DFT results

amorphous In-Zn oxide (In:Zn = 1:3), Zn atom (bonded to 4 O; 2.93 Å from the defect) at an O vacancy holding one H (charge -1; as H on metal; the missing O was bonded to 1 In and 3 Zn; nearest metals Zn at 1.9 Å, Zn at 2.1 Å, Zn at 2.1 Å, In at 2.2 Å and Zn at 3.1 Å); r2SCAN (remark: not checked against measurements; a learned potential made the glass; it may ionize in a larger cell; metals trap two of the electrons, and in HSE06 such forms are almost never as stable as charge +1; without the cell's charged background, about 0.2 eV higher per unit of positive charge; with the core hole its sign may differ); initial-state Zn 1s core-level shift (CLS) from the mean Zn binding energy in the defect-free film: -0.33 eV; ΔEB(Zn 1s, initial state) with respect to the same site in the defect-free cell: -0.16 eV
amorphous GaZnO_x (Ga/Zn = 1/2), Zn atom (bonded to 4 O; 2.76 Å from the defect) at interstitial H (charge -1; as a hydroxyl; nearest metals Ga at 2.3 Å, Zn at 2.4 Å, Ga at 2.6 Å, Ga at 2.7 Å and Zn at 2.8 Å); r2SCAN (remark: not checked against measurements; a learned potential made the glass; it may ionize in a larger cell; metals trap two of the electrons, and in HSE06 such forms are almost never as stable as charge +1; without the cell's charged background, about 0.2 eV higher per unit of positive charge; with the core hole its sign may differ); initial-state Zn 1s core-level shift (CLS) from the mean Zn binding energy in the defect-free film: 0.45 eV; ΔEB(Zn 1s, initial state) with respect to the same site in the defect-free cell: 0.15 eV
amorphous In-Ga-Zn-O (In:Ga:Zn = 5:1:3), Zn atom (bonded to 5 O; to 4 O without the defect; 2.56 Å from the defect) at interstitial H (charge -1; as a hydroxyl; nearest metals Zn at 2.6 Å, Zn at 2.6 Å, In at 2.6 Å, In at 2.6 Å and Ga at 2.7 Å); r2SCAN (remark: not checked against measurements; a learned potential made the glass; metals trap two of the electrons, and in HSE06 such forms are almost never as stable as charge +1; includes a lasting rearrangement of the glass; without the cell's charged background, about 0.2 eV higher per unit of positive charge; with the core hole its sign may differ); initial-state Zn 1s core-level shift (CLS) from the mean Zn binding energy in the defect-free film: -0.02 eV; ΔEB(Zn 1s, initial state) with respect to the same site in the defect-free cell: -0.29 eV
amorphous In-Zn oxide (In:Zn = 1:5), Zn atom (with a share of the trapped electrons; neighbours O at 1.97, 1.98 and 2.09 Å; nearest metal Zn at 2.59 Å; 1.48 Å from the defect) at an O vacancy with one H 2.3 Å away (charge -1; as H on metal; the missing O was bonded to 1 In and 4 Zn; the metals nearest to the vacant site are Zn at 1.5 Å, Zn at 1.7 Å, Zn at 2.0 Å, Zn at 2.4 Å and In at 2.4 Å); r2SCAN (remark: not checked against measurements; a learned potential made the glass; it may ionize in a larger cell; metals trap two of the electrons, and in HSE06 such forms are almost never as stable as charge +1; without the cell's charged background, about 0.2 eV higher per unit of positive charge; with the core hole its sign may differ); initial-state Zn 1s core-level shift (CLS) from the mean Zn binding energy in the defect-free film: 1.02 eV; ΔEB(Zn 1s, initial state) with respect to the same site in the defect-free cell: 0.76 eV
amorphous In-Ga-Zn-O (In:Ga:Zn = 1:1:4), Zn atom (with a share of the trapped electrons; neighbours O at 1.98, 2.04 and 2.07 Å; nearest metal Zn at 2.60 Å; 1.57 Å from the defect) at an O vacancy (charge 0; the missing O was bonded to 4 Zn; nearest metals Zn at 1.6 Å, Zn at 1.9 Å, Zn at 1.9 Å, Zn at 3.0 Å and In at 3.6 Å); r2SCAN (remark: not checked against measurements; a learned potential made the glass; with the core hole its sign may differ); initial-state Zn 1s core-level shift (CLS) from the mean Zn binding energy in the defect-free film: 0.70 eV; ΔEB(Zn 1s, initial state) with respect to the same site in the defect-free cell: 0.58 eV
amorphous In-Ga-Zn oxide (In:Ga:Zn = 1:3:6), Zn atom (with a share of the trapped electrons; neighbours O at 1.94, 1.94 and 2.37 Å; nearest metal Ga at 2.36 Å; 1.82 Å from the defect) at an O vacancy with one H 4.0 Å away (charge -1; as H on metal; the missing O was bonded to 2 Ga and 2 Zn; the metals nearest to the vacant site are Ga at 1.3 Å, Zn at 1.8 Å, Zn at 2.0 Å, Zn at 3.1 Å and Ga at 3.6 Å); r2SCAN (remark: not checked against measurements; a learned potential made the glass; metals trap two of the electrons, and in HSE06 such forms are almost never as stable as charge +1; includes a lasting rearrangement of the glass; without the cell's charged background, about 0.2 eV higher per unit of positive charge; with the core hole its sign may differ); initial-state Zn 1s core-level shift (CLS) from the mean Zn binding energy in the defect-free film: 0.92 eV; ΔEB(Zn 1s, initial state) with respect to the same site in the defect-free cell: 0.56 eV
amorphous InZnO_x (In/Zn = 1/1), Zn atom (bonded to 4 O; 3.40 Å from the defect) at an O vacancy (charge +2; the missing O was bonded to 1 In and 2 Zn; nearest metals Zn at 2.0 Å, In at 2.1 Å, Zn at 2.4 Å, Zn at 3.4 Å and Zn at 3.4 Å); r2SCAN (remark: not checked against measurements; a learned potential made the glass; includes a lasting rearrangement of the glass; without the cell's charged background, about 0.2 eV higher per unit of positive charge; with the core hole its sign may differ); initial-state Zn 1s core-level shift (CLS) from the mean Zn binding energy in the defect-free film: -0.37 eV; ΔEB(Zn 1s, initial state) with respect to the same site in the defect-free cell: -0.03 eV
amorphous InZnO_x (In/Zn = 1/2), Zn atom (bonded to 4 O; 2.63 Å from the defect) at interstitial H (charge -1; as a hydroxyl; nearest metals Zn at 2.2 Å, Zn at 2.2 Å, Zn at 2.6 Å, In at 2.7 Å and In at 2.9 Å); r2SCAN (remark: not checked against measurements; a learned potential made the glass; it may ionize in a larger cell; metals trap two of the electrons, and in HSE06 such forms are almost never as stable as charge +1; without the cell's charged background, about 0.2 eV higher per unit of positive charge; with the core hole its sign may differ); initial-state Zn 1s core-level shift (CLS) from the mean Zn binding energy in the defect-free film: 0.03 eV; ΔEB(Zn 1s, initial state) with respect to the same site in the defect-free cell: 0.18 eV
amorphous In-Ga-Zn-O (In:Ga:Zn = 2:1:3), Zn atom (bonded to 4 O; to 5 O without the defect; 2.28 Å from the defect) at an O vacancy (charge +2; the missing O was bonded to 2 In and 1 Zn; nearest metals Zn at 2.3 Å, In at 2.3 Å, In at 2.8 Å, In at 3.1 Å and In at 3.2 Å); r2SCAN (remark: not checked against measurements; a learned potential made the glass; without the cell's charged background, about 0.2 eV higher per unit of positive charge; with the core hole its sign may differ); initial-state Zn 1s core-level shift (CLS) from the mean Zn binding energy in the defect-free film: -0.20 eV; ΔEB(Zn 1s, initial state) with respect to the same site in the defect-free cell: 0.24 eV
amorphous Ga-Zn oxide (Ga:Zn = 1:1), Zn atom (neighbours O at 1.95, 1.99 and 2.04 Å; H at 1.64 Å; nearest metal Zn at 2.84 Å; 1.64 Å from the defect) at interstitial H (charge -1; as H on metal; nearest metals Zn at 1.6 Å, Ga at 1.8 Å, Zn at 2.4 Å, Ga at 3.0 Å and Zn at 3.1 Å); r2SCAN (remark: not checked against measurements; a learned potential made the glass; usually not the lowest form at this charge; without the cell's charged background, about 0.2 eV higher per unit of positive charge; with the core hole its sign may differ); initial-state Zn 1s core-level shift (CLS) from the mean Zn binding energy in the defect-free film: -0.01 eV; ΔEB(Zn 1s, initial state) with respect to the same site in the defect-free cell: -0.17 eV
amorphous GaZnO_x (Ga/Zn = 1/5), Zn atom (bonded to 5 O; to 4 O without the defect; 2.41 Å from the defect) at interstitial H (charge -1; as a hydroxyl; nearest metals Zn at 2.4 Å, Zn at 2.5 Å, Zn at 2.6 Å, Zn at 2.6 Å and Zn at 2.8 Å); r2SCAN (remark: not checked against measurements; a learned potential made the glass; it may ionize in a larger cell; metals trap two of the electrons, and in HSE06 such forms are almost never as stable as charge +1; includes a lasting rearrangement of the glass; without the cell's charged background, about 0.2 eV higher per unit of positive charge; with the core hole its sign may differ); initial-state Zn 1s core-level shift (CLS) from the mean Zn binding energy in the defect-free film: -0.10 eV; ΔEB(Zn 1s, initial state) with respect to the same site in the defect-free cell: 0.06 eV
amorphous In-Ga-Zn-O (In:Ga:Zn = 1:3:2), Zn atom (with a share of the trapped electrons; neighbours O at 1.96, 2.02 and 2.10 Å; nearest metal Zn at 2.48 Å; 1.66 Å from the defect) at an O vacancy with one H 2.6 Å away (charge -1; as H on metal; the missing O was bonded to 1 Ga and 3 Zn; the metals nearest to the vacant site are Ga at 1.5 Å, Zn at 1.7 Å, Zn at 1.8 Å, Zn at 3.0 Å and Ga at 3.3 Å); r2SCAN (remark: not checked against measurements; a learned potential made the glass; metals trap two of the electrons, and in HSE06 such forms are almost never as stable as charge +1; without the cell's charged background, about 0.2 eV higher per unit of positive charge; with the core hole its sign may differ); initial-state Zn 1s core-level shift (CLS) from the mean Zn binding energy in the defect-free film: 0.73 eV; ΔEB(Zn 1s, initial state) with respect to the same site in the defect-free cell: 0.70 eV